Task: estimate the r2SCAN+rVV10 result for one CH4 molecule in amorphous SiOCN with 11% H (modelled as Si40O40N18C10H14) (at one cell's bottleneck, in a ring of 8 Si, 1 C, 2 N and 5 O atoms, centred 2.04 Å from the nearest atom of the undisturbed glass, closest contact H to H 1.89 Å, at the transition state) (remark: the glass is a bond-switching model).
Answer: harmonic wavenumber ν̃ of the highest-frequency guest mode in a rigid glass matrix 3230 1/cm, guest harm. vib. freq. (2nd highest, glass fixed) 3190 1/cm, 3rd highest guest harmonic frequency in the frozen-host approximation 3150 1/cm, harmonic vibrational frequency of the guest's 4th highest mode with the glass atoms frozen 3040 1/cm, harmonic vibrational frequency of the guest's 5th highest mode with the glass atoms frozen 1580 1/cm and harmonic vibrational frequency of the guest's 6th highest mode with the glass atoms frozen 1550 1/cm

Q: What does rev-vdW-DF2//r2SCAN+rVV10 give for AlCl3* on rutile SnO2(110) fluorinated with 4.7 on-top and 4.7 bridging F per nm² (not dissociated, surface concentration 0.78E14 cm-2) (remark: not checked against measurements; the gap nearly closes, so it's sensitive to the cell and method; depends on the slab's thickness; at best metastable, as a reacted form is lower in r2SCAN+rVV10)?
A: The adsorption energy referenced to half a gas-phase Al2Cl6 molecule is -0.49 eV.

Q: What does r2SCAN with spin–orbit coupling + Boltzmann transport with a constant mean free path give for BaPdSi3 in I4mm (cell and coordinates from the r²SCAN meta-GGA) (remark: the same calculation in r2SCAN missed its lab check)?
A: The ordinary Hall coefficient R0 at 295 K in a weak field parallel to a (negative for electron-like carriers) is 0.217 ×10⁻¹⁰ m³/C, the low-field ordinary Hall coefficient RH at 295 K for B ∥ c is 0.843 ×10⁻¹⁰ m³/C and the ordinary Hall coefficient R0 in the weak-field limit at 295 K, averaged over directions (negative for electron-like carriers) is 0.425 ×10⁻¹⁰ m³/C.

Q: What does ωB97M-V//r2SCAN+rVV10 give for SF4 on clean Si(100)-p(2×2) with buckled dimers (coverage 0.85 per nm², reacted: split into SF (on Si) and 3 × F (on Si), 3 S-F bonds opened) (remark: the same calculation in r2SCAN+rVV10 missed its lab check; other products may be lower)?
A: The energy of reactive adsorption from the gas phase, negative for exothermic adsorption is -9.01 eV.

Task: estimate the r2SCAN+rVV10//rev-vdW-DF2 result for the solid-to-gas transition of WSF4 (chain structure, space group Pca21, 8 formula units per primitive cell) (remark: the same calculation in rev-vdW-DF2 missed its lab check on differences between like compounds).
Answer: magnitude of the static lattice energy (vibrations neglected) 83.2 kJ mol⁻¹ and subl. enthalpy (298 K) 78.5 kJ mol⁻¹

Task: estimate the HSE06 on r2SCAN geometries result for an In atom (bonded to 5 O; 2.80 Å from the defect) at interstitial H (charge -1; as a hydroxyl; nearest metals Zn at 2.5 Å, In at 2.7 Å, In at 2.8 Å, Ga at 2.9 Å and Zn at 2.9 Å) in amorphous mixed oxide of indium, gallium and zinc in the atomic proportions 2:2:1 (remark: such values missed their lab check, which had only other elements; a learned potential made the glass; it may ionize in a larger cell; metals trap two of the electrons, and in HSE06 such forms are almost never as stable as charge +1; includes a lasting rearrangement of the glass).
Answer: indium-115 quadrupolar coupling C_Q 210 MHz

Task: estimate the r²SCAN result for Mo on Zr's site in amorphous Cu50Zr50 (mean over sites) (remark: a learned potential made the glass).
Answer: net Bader charge of Mo -0.57 e, Bader atomic volume of Mo 21.4 Å^3, μ(Mo) 0.0 μB and NN distance around Mo 2.75 Å

Task: estimate the r2SCAN+rVV10 result for a C atom (in C8H21HfN2; bonded to 3 H and C; one of 4 alike) of the adsorbed product of the step O-Hf(NEt2)3* → O-HfH(NEt2)2* + EtN=CHMe (earlier: Hf(NEt2)4 binds at O-H and loses NEt2 as HNEt2) on α-cristobalite SiO2(101) with 4.9 single silanols per nm² (coverage 0.61 per nm²) (remark: the product may have lower forms).
Answer: interatomic distance between bonded C and H atoms 1.09 Å, C–C bond length 1.53 Å and height above the topmost non-hydrogen atom of the adsorbate-free surface 4.9 Å

Q: What does r²SCAN give for P42/nmc tetragonal HfO2:(Nb,N), Nb on 3.12% of cation sites, N on 1.56% of anion sites (stress-free, Hf31NbO63N SQS supercell, one configuration) (remark: the same calculation in r2SCAN+rVV10 missed its lab check; the tetragonal cell is distorted, and is tetragonal only on average; functionals disagree widely)?
A: The εr^S (static, mean) is 29.8, the smallest principal component of the clamped static dielectric tensor is 18.3, the intermediate principal clamped static permittivity ε^S is 34.8 and the largest principal static εr at constant strain is 36.3.

Task: estimate the HSE06 on r2SCAN geometries result for an O atom (bonded to 2 In and 2 Ga; 4.00 Å from the defect) at interstitial H (charge -1; as a hydroxyl; nearest metals Ga at 2.4 Å, Ga at 2.4 Å, Ga at 2.4 Å, Ga at 2.5 Å and Ga at 2.8 Å) in amorphous mixed oxide of indium, gallium and zinc in the atomic proportions 1:4:1 (remark: such values missed their lab check; a learned potential made the glass; it may ionize in a larger cell; metals trap two of the electrons, and in HSE06 such forms are almost never as stable as charge +1).
Answer: nuclear quadrupole coupling constant C_Q of ¹⁷O -2.78 MHz

Task: estimate the r2SCAN+rVV10 result for the reaction [C2H5O]* + Ru(EtCp)2 → EtCp* + [C2H5O]Ru(EtCp) (Ru(EtCp)2 = bis(ethylcyclopentadienyl)ruthenium) at a full inhibitor layer of ethanol (bound by EtOH → C2H5O* + ½ H2; 5.4 per nm²) on bare cobalt(0001) (A = 1.47 nm² per cell) (remark: not checked against measurements).
Answer: reaction energy to the adsorbed products, relative to the separated reactants 2.13 eV and reaction energy including product desorption, relative to the separated reactants 2.61 eV

Q: What does RPBE give for a lone W adatom on an Pb-doped W(110) surface (1/4 of top-layer sites substituted) (remark: the same calculation in r2SCAN+rVV10 missed its lab check on metal adatoms; the adatom is metastable, as it's lower once it enters or rearranges the surface; the added element's arrangement is assumed)?
A: The E_ads (vs. isolated atom, negative = bound) is -5.519 eV.

Q: What does transition-state theory with Eckart tunneling on PW6B95-D3(BJ)//ωB97X-D3(BJ) give for the gas-phase reaction between MoO2Cl2 and NH3 yielding the addition product Mo(NH2O)(OH)Cl2 (remark: not checked against measurements; spin-contaminated; part of the path wasn't followed, so the barrier may be higher; needs a change of spin, so may be far slower; may be far slower at low pressure)?
A: The log10 of the HPL rate coefficient (cm³ molecule⁻¹ s⁻¹) on the singlet PES at 100 °C is -56.7, the log10 of the HPL rate coefficient (cm³ molecule⁻¹ s⁻¹) on the singlet PES at 200 °C is -47.7, the log10 of the HPL rate coefficient (cm³ molecule⁻¹ s⁻¹) on the singlet PES at 300 °C is -41.7 and the log10 of the HPL rate coefficient (cm³ molecule⁻¹ s⁻¹) on the singlet PES at 400 °C is -37.5.

Task: estimate the binary-encounter-Bethe (BEB) theory on Hartree-Fock orbitals with an ωB97M-V threshold result for gaseous RhCp(CO)(CNMe) (name: carbonyl(cyclopentadienyl)(methyl isocyanide)rhodium) (remark: not checked against measurements; Hartree-Fock's electronic state may differ from DFT's).
Answer: total electron-impact ionization cross section at the peak 25.1 Å² and electron energy E_max at peak ionization cross section 79 eV

Q: What does ωB97M-V/SMD//B3LYP-D4 give for the breaking of the Ge-O bond in a cluster model of GeO2, Ge(OH)3-OGe(OH)3, on reaction with NH3 in the aqueous phase (extra explicit waters: 3, etchant: 1 M, mechanism: associative) (remark: this method missed its lab check)?
A: The activation free energy at 25 °C (largest rise from the reactants or any earlier minimum) is 56.3 kJ mol⁻¹, the base-10 logarithm of the per-bond Eyring rate in s⁻¹ at 25 °C and an etchant concentration of 1 mol L⁻¹ is 2.9 and the log_10 of the second-order transition-state theory rate constant per bond in M⁻¹ s⁻¹ (25 °C, dilute limit) is 2.9.

Task: estimate the GGA-PBEsol result for the Σ73 (981)[-111] symmetric tilt grain boundary in bcc Mo (remark: the same calculation in r2SCAN missed its lab check).
Answer: GBE (grain boundary energy) 1.465 J/m²